DFT results

compound; space group; case; functional; remark; result
cubic diamond (carbon); -; (B(C)–Al(C)) defect complex, q = +1, S = 1/2, approximate Cs symmetry; HSE; probably depends on the cell's size; "total aluminum spin population 0.05 electrons; total boron spin population 0.00 electrons; total carbon spin population 0.95 electrons"
molybdenum; Im-3m; random substitution of molybdenum by tantalum, 12.0 for every 100 atomic sites of the perfect crystal; r2SCAN on PBEsol geometries; -; "rough proportion of the projected density of states (PDOS) at the Fermi energy due to molybdenum 89 %; rough proportion of the projected density of states (PDOS) at the Fermi energy due to tantalum 11 %"
SnF4 surface with (001) orientation; -; reaction Sn* + F* + NH3(g) → Sn(NH2)* + HF(g) at a top Sn atom (originally bonded to 6 F), surface unit cell of 1.65 nm²; rev-vdW-DF2//r2SCAN+rVV10; not checked against measurements; reaction energy of the ligand's uptake -0.03 eV
ZnO, layered hexagonal, buckling suppressed by constraint, Mn dopant on 8.33% of cation sites; -; cell and ions relaxed to zero stress, single Zn44Mn4O48 SQS cell; r2SCAN+rVV10; -; "V per cation 22.62 Å^3; c/a lattice parameter ratio 1.297; total magnetic moment of the cell (spin only, ferromagnetic initialization) 20 μ_B"
amorphous GeSe2; -; reaction Ge-Se + NH3 → Ge-NH2 + H-Se of one molecule with one Ge-Se bond, at one 2.37 Å bond picked for a low transition state, with the attacked Ge bonded to 4 Se, and the leaving Se to 2 Ge at an angle of 101° to the bond; PBE0-D3(BJ) on r2SCAN+rVV10 geometries; "a learned potential made the glass; a higher saddle may lie on the way"; calculated zone-centre energy gap of the cell at the reaction's saddle point 2.36 eV
gas-phase insertion TS for HfF4 + SiF2 → Hf(SiF3)F3; -; step 2 of the 2-step path with 2S+1 = 1; ωB97X-D3(BJ); -; "imaginary-mode wavenumber (magnitude) 49 cm-1; sum of Hirshfeld charges on the atoms of the first reactant 0.05 e"
a-In-Ga-O (cation ratio In:Ga = 1:2); -; In atom (bonded to 4 O at 2.02 to 2.10 Å), quenched, defect-free, sample ID 7; r²SCAN; "such values missed their lab check, which had only other elements; a learned potential made the glass"; "¹¹⁵In quadrupolar coupling constant C_Q -287 MHz; electric field gradient asymmetry parameter 0.65"
Ir; Fm-3m; (7 5 -1) surface, unreconstructed, vicinal to (110); RPBE on rescaled PBEsol geometries; not checked against measurements; vacuum work function 4.8 eV
a-In-Zn-O (cation ratio In:Zn = 1:5); -; "O atom (bonded to 2 In and 2 Zn; 3.30 Å from the defect) at an O vacancy holding two H (charge 0; as two H on metals; the missing O was bonded to 4 Zn; nearest metals Zn at 1.9 Å, Zn at 1.9 Å, Zn at 2.3 Å, Zn at 2.4 Å and Zn at 3.1 Å)"; r²SCAN; "not checked against measurements; a learned potential made the glass; with the core hole its sign may differ"; "initial-state O 1s core-level shift (CLS) from the mean O binding energy in the defect-free film 0.24 eV; initial-state chemical shift of the O 1s XPS binding energy from the same atom's defect-free value -0.04 eV"
Si(100)-(2×1) with Br-saturated dimers (1 Br on each dimer Si); -; one impact of a neutral 25 eV Xe atom, incident along the surface normal, on a trajectory passing 0.93 Å from the Br atom 2.1 Å above the top and 0.70 Å from the Si atom at the top, substrate at 0 K, depth measured down from the topmost host atom, negative above it; r2SCAN molecular dynamics; one trajectory, not a mean; "projectile KE after 65 fs 6.46 eV; projectile KE after 85.4 fs 5.44 eV; projectile KE after 139.3 fs 2.57 eV; projectile KE after 223.3 fs 0.35 eV; projectile KE after 301.3 fs 2.37 eV; projectile KE after 367.3 fs 2.57 eV"
Ta2AlC; P63/mmc; In(i) migration; PBEsol on r2SCAN geometries; "not checked against measurements; may be too low, as another hop didn't converge"; "in-plane migration barrier, (001) plane 0.14 eV; upper bound on the migration barrier for three-dimensional diffusion 8.87 eV; dissolution energy of In at the rate-limiting saddle point (reference: bulk indium) 2.86 eV"
rhenium; P63/mmc; tantalum on a rhenium site at an I2-type (0001) stacking fault; r²SCAN; this method missed its lab check; change in fault energy per 1% of sites, estimated for a dilute random solid solution -33.0 mJ/m²
CHCHCCHCHCHC–NiSi(010) adsorption system (nickel/silicon surface termination, Miller indices in the b < a < c setting); -; -; optB88-vdW//rev-vdW-DF2; "the same calculation in rev-vdW-DF2 missed its lab check; the surface itself rearranges"; formation energy (reference species: CH4(g), H2(g)) 6.49 eV
an O vacancy with added F near the interface of amorphous La2O3 on amorphous SiO2; -; 0.3 Å into the amorphous SiO2 from interface 1; HSE; "one site in one model; shallow levels aren't counted; includes a wider rearrangement of the stack; its depth differs with its charge"; "stable charge state at the VBM of amorphous La2O3 1 e; stable charge state at the CBM of amorphous La2O3 -1 e"
amorphous In-Ga-Zn oxide (In:Ga:Zn = 1:3:6); -; "O atom (bonded to 1 In, 1 Ga and 2 Zn; 3.75 Å from the defect) at interstitial H (charge -1; as a hydroxyl; nearest metals Zn at 2.5 Å, Zn at 2.6 Å, In at 2.7 Å, In at 2.8 Å and In at 3.1 Å)"; LAK on r2SCAN geometries; "such values missed their lab check; a learned potential made the glass; metals trap two of the electrons, and in HSE06 such forms are almost never as stable as charge +1"; NQCC C_Q for ¹⁷O -1.57 MHz
bare monoclinic ZrO2(-111); -; "Cl atom (in Cl3Ti; bonded to Ti, and to 2 Zr of the surface) of the adsorbed product of the step TiCl3* → TiCl2* + Cl* (earlier: TiCl4 dissociates at its bond to Cl), coverage 0.75 per nm²"; r2SCAN ΔSCF on r2SCAN+rVV10 geometries; "not checked against measurements; the product may have lower forms"; "Cl 2p3/2 binding energy shift relative to Cl bonded to Ti in gas-phase TiCl4 -2.50 eV; ΔBE_initial(Cl 2p3/2) vs. Cl bonded to Ti in TiCl4(g) -1.25 eV; screening contribution to the Cl 2p3/2 binding energy shift with respect to Cl bound to Ti in gaseous TiCl4 -1.25 eV"
intergranular diffusion of Zn in fcc Rh along the (321)[-111] symmetric tilt CSL boundary (Σ7); -; -; RPBE; "the same calculation in r2SCAN missed its lab check; may depend on the cell's width"; "activation energy in the easiest direction minus the bulk value -1.58 eV; segregation-corrected activation energy difference, Qgb + E_seg − Q_bulk (easiest direction) -1.72 eV"
a-In-Zn-O (cation ratio In:Zn = 1:2); -; "O atom (bonded to 2 In and 3 Zn; 3.10 Å from the defect) at an O vacancy (charge 0; the missing O was bonded to 2 In and 2 Zn; nearest metals Zn at 1.5 Å, Zn at 1.6 Å, In at 2.3 Å, In at 2.6 Å and Zn at 2.9 Å)"; r²SCAN; "not checked against measurements; a learned potential made the glass; with the core hole its sign may differ"; "initial-state O 1s core-level shift (CLS) from the mean O binding energy in the defect-free film 0.45 eV; initial-state chemical shift of the O 1s XPS binding energy from the same atom's defect-free value 0.09 eV"
a single Zr adatom at a B step (with a triangular microfacet) of Cu(111); -; -; transition-state theory on PBEsol with r2SCAN+rVV10's prefactor; "the same calculation in r2SCAN+rVV10 missed its lab check on barriers; the adatom is metastable, as it's lower once it enters or rearranges the surface; only a scale, as the barrier is under 3 kT"; "terrace hopping rate per path at 25 °C 6.2e+11 s⁻¹; terrace hopping rate per path at 100 °C 7.8e+11 s⁻¹; terrace hopping rate per path at 250 °C 1e+12 s⁻¹; terrace hopping rate per path at 400 °C 1.2e+12 s⁻¹"
excess oxygen atom in a-W64B20N16; -; mean across simulation boxes, uncorrected for zero-point motion; RPBE on rescaled r2SCAN geometries; "not checked against measurements; a most stable site has a host atom moved to another place, and a lower one may have been missed; an unconverged hop may be higher; for H in metallic glasses such barriers are mostly above the measured ones; a learned potential made the glass"; diffusion activation energy ED 2.07 eV
gas-phase protolytic ligand exchange between IrCl3 and (CH3)3CNH2 forming Ir((CH3)3CNH)Cl2 and HCl; -; -; PBE0-D3(BJ)//ωB97X-D3(BJ); "the same calculation in ωB97M-V missed its lab check on activation energies; strong spin-orbit coupling is left out"; enthalpy barrier at 298 K with respect to the free reactants on the triplet potential energy surface -20.7 kJ/mol
bare monoclinic HfO2(001); -; "C atom (in C2H5; bonded to 3 H and C) of reacted AlEt3 (split into C4H10Al (on Hf and O) and C2H5 (on Hf)), coverage 0.95 per nm²"; r2SCAN+rVV10; "the surface is metastable, as it has a lower form; other products may be lower"; "bonded C–H distance 1.09 Å; C–C bond length 1.53 Å; vertical position with respect to the top non-H surface atom prior to adsorption 1.5 Å"
reaction Me-amd* → CH3NC(CH3)NCH2* + H* on Ru(10-15) precovered with 3.0 O per nm²; -; 1.35 nm² cell, Me-amd: N,N'-dimethylacetamidinate; rev-vdW-DF2; -; "transition-state C–H bond length for the bond being broken 1.51 Å; absolute value of the transition-state imaginary frequency, frozen slab 973 cm-1; q_ads(TS), net Bader charge -0.34 e; change in forward activation energy on including zero-point energy -0.17 eV"
bare (0001)-oriented β-Si3N4 surface; -; "C atom (in C12H9Co2O6; bonded to O and Co, and to N of the surface; one of 2 alike) of reacted dicobalt hexacarbonyl tert-butylacetylene (split into C12H9Co2O6 (on N and Si) and H (on N)), at a coverage of 0.67/nm²"; r2SCAN on r2SCAN+rVV10 geometries; "the surface is metastable, as it has a lower form; other products may be lower"; "Q_Bader of C (ground state) 1.03 e; spread of initial-state C 1s binding-energy shifts over like sites (maximum minus minimum) 0.10 eV"
a-In-Zn-O (cation ratio In:Zn = 1:3); -; "Zn atom (bonded to 3 O and 1 H; to 5 O without the defect; 1.74 Å from the defect) at an O vacancy with one H 3.5 Å away (charge -1; as H on metal; the missing O was bonded to 1 In and 3 Zn; the metals nearest to the vacant site are Zn at 1.5 Å, Zn at 2.0 Å, Zn at 2.1 Å, In at 2.1 Å and In at 3.5 Å)"; HSE06 on r2SCAN geometries; "such values missed their lab check; a learned potential made the glass; it may ionize in a larger cell; metals trap two of the electrons, and in HSE06 such forms are almost never as stable as charge +1"; ⁶⁷Zn C_Q -16.0 MHz
H-covered (000-1) surface of AlN; -; neutral B atom on Al's site, H adatoms at 0.75 per surface atom, 1.00 nm² cell; ωB97M-V//r2SCAN+rVV10; r2SCAN+rVV10 missed its lab check; "E(layer 2) − E(layer 6) -0.91 eV; segregation energy from the sixth to the fourth atomic layer, negative if favourable -0.07 eV"
RuAl; Pm-3m; dissolved In, rich limits set by the pure elements or spontaneous vacancies, ignoring other compounds; optB86b-vdW on r2SCAN geometries; "the same calculation in r2SCAN missed its lab check; this route is in doubt"; "equilibrium Ea for Ru-vacancy-assisted diffusion from the ground-state site, Ru-rich 4.19 eV; equilibrium activation energy Q for diffusion via Al vacancies in the Ru-rich limit, measured from its lowest-energy site 5.27 eV; equilibrium activation energy Q for diffusion via Ru vacancies in the Al-rich limit, measured from its lowest-energy site 2.57 eV; equilibrium Ea for Al-vacancy-assisted diffusion from the ground-state site, Al-rich 8.68 eV"
wz-ZnO with a cation-site Co concentration of 4.17%; -; cell relaxed to zero stress, single Zn46Co2O48 SQS, all units switched together via the layered hexagonal phase; r2SCAN+rVV10; a structure has almost no gap, so the k-mesh may be too coarse; calculated VBM–CBM gap (at the transition state) 0.2 eV
Ni2Si; Pnma; added V atom, having taken the site of one Ni, which it pushed off; r²SCAN; -; "Bader charge on V 1.10 e; atomic magnetic moment of vanadium 1.50 μ_B; trace of the relaxation volume tensor 22.5 Å^3; nearest V–Si separation 2.46 Å; nearest V–Ni separation 2.59 Å"
strontium- and tungsten-codoped HfO2, space group Pbcn (No. 60), cation-site fractions 6.25% Sr and 6.25% W; -; cell and ions relaxed to zero stress, single Hf28Sr2W2O64 SQS cell; HSE06 on r2SCAN+rVV10 geometries; not checked against measurements; calculated VBM–CBM gap (counting any defect levels) 4.4 eV
zinc-blende gallium monoarsenide; F-43m; (S(As)–Mg(Ga)) defect complex, charge 0, atom: Mg with 1 S at 2.49 Å and 3 As at 2.55 Å, part of the defect; r2SCAN ΔSCF; "such values missed their lab check, which had only other elements; one k-point can split like atoms by about 0.3 eV; the frozen core may make Mg's shifts 10 to 20% too large"; "Mg 2p core-level binding energy shift relative to substitutional Mg on the Ga site in charge state -1 0.79 eV; initial-state Mg 2p binding-energy shift with respect to the Mg_Ga defect with charge -1 0.69 eV; final-state relaxation contribution to the Mg 2p BE shift (reference: Mg on the Ga sublattice at charge -1) 0.10 eV"
rock-salt GaN co-doped with 4.17 at.% Li and 8.33 at.% Hf (cation basis); -; cell and ions relaxed to zero stress, single Ga42Hf4Li2N48 SQS cell; r2SCAN+rVV10; the same calculation in HSE06 missed its lab check; calculated VBM–CBM gap (counting any defect levels) 1.5 eV